Y2Pd4In3 (space group Cmce, No. 64); r2SCAN meta-GGA; resistivity–mean free path product along the worst axis 18.1 ×10⁻¹⁶ Ω m²
Sc2Ni4AlSi3 (space group P-4m2, No. 115); r2SCAN meta-GGA; imaginary part of the interband dielectric function at 0.5 eV 61; imaginary part of the interband dielectric function at 0.75 eV 40; imaginary part of the interband dielectric function at 1 eV 28; imaginary part of the interband dielectric function at 1.25 eV 17; imaginary part of the interband dielectric function at 1.5 eV 12; imaginary part of the interband dielectric function at 2 eV 11
Au2NiAl (space group P4mm, No. 99); r2SCAN meta-GGA; imaginary part of the interband dielectric function at 3 eV 9.5; imaginary part of the interband dielectric function at 5 eV 6.3
FrPd2Cl8 (space group P2/m); r2SCAN+rVV10; reflectance at 450 nm 29 %; reflectance at 550 nm 35 %; reflectance at 633 nm 33 %; reflectance at 650 nm 33 %
CaLa4N4 (space group I4/m); r2SCAN meta-GGA; reflectance at 450 nm 29 %; reflectance at 550 nm 23 %; reflectance at 633 nm 18 %; reflectance at 650 nm 19 %
CsAlSi3O8 (space group P-1); r2SCAN meta-GGA; electron effective mass at 12° from the normal to the bc plane 0.46 m₀; effective mass of electrons in the plane perpendicular to that direction 0.50 m₀
La2Pt2GeAs (space group P-6m2); r2SCAN meta-GGA; DOS at the Fermi level 0.48 per eV per atom
AgZnAl4 (space group C2/m); r2SCAN meta-GGA; CIE 1976 lightness 92; a* (CIELAB colour) 0.00; b* value 0.00; C* (CIELAB color) 0.00
Cs2Rb3TlCl6 (space group C2/m, No. 12); r2SCAN+SOC; spin splitting of the valence band 0.00 meV; k-linear spin-splitting coefficient of the valence band 0.00 eV Å; conduction-band spin splitting 0.00 meV; linear spin-splitting coefficient of the conduction band 0.00 eV Å
Zr3Ir2PdZnAl2 (space group Amm2, No. 38); r2SCAN meta-GGA; imaginary part of the interband dielectric function at 3 eV 14; imaginary part of the interband dielectric function at 5 eV 11
Na3Sc3TeS8 (space group R-3m, No. 166); r2SCAN meta-GGA; conduction-band effective mass 1.20 m₀
MnInAlTe4 (space group I-4, No. 82); r2SCAN+rVV10; average volume of manganese atoms by Bader partitioning 17.4 Å^3; average volume of indium atoms by Bader partitioning 24.2 Å^3; average volume of aluminum atoms by Bader partitioning 8.6 Å^3; average volume of tellurium atoms by Bader partitioning 45.5 Å^3
Y2AgGe (space group Amm2); r2SCAN meta-GGA; DOS at the Fermi level 0.45 per eV per atom
beta-barium tetraborate; r2SCAN meta-GGA; zz component of the Ba electric-field-gradient tensor in its principal axis system -7.91 ×10²¹ V/m²; η of the EFG at Ba 0.57; magnitude of the Ba quadrupole coupling constant 45.1 MHz; highest Ba NQR frequency 23.7 MHz
Rb5PtO2Se (space group P4/mmm, No. 123); r2SCAN+rVV10; formation enthalpy -1.15 eV per atom
Ca2CuF8 (space group C2/m, No. 12); r2SCAN meta-GGA; elastic stiffness constant C11 128 GPa; elastic stiffness constant C12 25.3 GPa; elastic stiffness constant C13 65.8 GPa; elastic stiffness constant C22 133 GPa; elastic stiffness constant C23 37.0 GPa; elastic stiffness constant C33 147 GPa